Ti2Te3Se (Pm) by r2SCAN+rVV10 -> imaginary part of the interband dielectric function at 0.5 eV 9.0, imaginary part of the interband dielectric function at 0.75 eV 27, imaginary part of the interband dielectric function at 1 eV 26, imaginary part of the interband dielectric function at 1.25 eV 26, imaginary part of the interband dielectric function at 1.5 eV 13, imaginary part of the interband dielectric function at 2 eV 7.3
monoclinic PtPd2Sb4 (C2/m, #12) by DFT-r2SCAN -> imaginary part of the interband dielectric function at 0.5 eV 86, imaginary part of the interband dielectric function at 0.75 eV 53, imaginary part of the interband dielectric function at 1 eV 46, imaginary part of the interband dielectric function at 1.25 eV 35, imaginary part of the interband dielectric function at 1.5 eV 29, imaginary part of the interband dielectric function at 2 eV 24
hexagonal Ir12Sc2P7 (P-6, #174) by DFT-r2SCAN -> imaginary part of the interband dielectric function at 3 eV 18, imaginary part of the interband dielectric function at 5 eV 12
orthorhombic InRh3Ba3 (Cmcm, #63) by DFT-r2SCAN -> imaginary part of the interband dielectric function at 0.5 eV 30, imaginary part of the interband dielectric function at 0.75 eV 28, imaginary part of the interband dielectric function at 1 eV 24, imaginary part of the interband dielectric function at 1.25 eV 20, imaginary part of the interband dielectric function at 1.5 eV 22, imaginary part of the interband dielectric function at 2 eV 18
cubic Laves phase Rh2Gd by DFT-r2SCAN -> imaginary part of the interband dielectric function at 3 eV 14, imaginary part of the interband dielectric function at 5 eV 8.3
rhombohedral Ni8MgSc3 (R3m, #160) by DFT-r2SCAN -> imaginary part of the interband dielectric function at 0.5 eV 108, imaginary part of the interband dielectric function at 0.75 eV 65, imaginary part of the interband dielectric function at 1 eV 36, imaginary part of the interband dielectric function at 1.25 eV 38, imaginary part of the interband dielectric function at 1.5 eV 40, imaginary part of the interband dielectric function at 2 eV 17
cubic Ni21Sc2B6 (Fm-3m, #225) by DFT-r2SCAN -> imaginary part of the interband dielectric function at 3 eV 13, imaginary part of the interband dielectric function at 5 eV 7.9
trigonal IrRh2 (P-3m1, #164) by DFT-r2SCAN -> imaginary part of the interband dielectric function at 0.5 eV 137, imaginary part of the interband dielectric function at 0.75 eV 75, imaginary part of the interband dielectric function at 1 eV 55, imaginary part of the interband dielectric function at 1.25 eV 47, imaginary part of the interband dielectric function at 1.5 eV 46, imaginary part of the interband dielectric function at 2 eV 35
trigonal Pb2Ag5O6 (P-31m, #162) by DFT-r2SCAN -> imaginary part of the interband dielectric function at 0.5 eV 0.00, imaginary part of the interband dielectric function at 0.75 eV 0.01, imaginary part of the interband dielectric function at 1 eV 0.11, imaginary part of the interband dielectric function at 1.25 eV 1.3, imaginary part of the interband dielectric function at 1.5 eV 1.6, imaginary part of the interband dielectric function at 2 eV 3.0
monoclinic Cu2BaSe3 (P21/m, #11) by DFT-r2SCAN -> imaginary part of the interband dielectric function at 3 eV 3.0, imaginary part of the interband dielectric function at 5 eV 6.8
hexagonal Pt6BaB2 (P6/mmm, #191) by DFT-r2SCAN -> imaginary part of the interband dielectric function at 3 eV 13, imaginary part of the interband dielectric function at 5 eV 6.6
FeNiP (P4/nmm) by DFT-r2SCAN -> imaginary part of the interband dielectric function at 0.5 eV 38, imaginary part of the interband dielectric function at 0.75 eV 29, imaginary part of the interband dielectric function at 1 eV 32, imaginary part of the interband dielectric function at 1.25 eV 27, imaginary part of the interband dielectric function at 1.5 eV 26, imaginary part of the interband dielectric function at 2 eV 23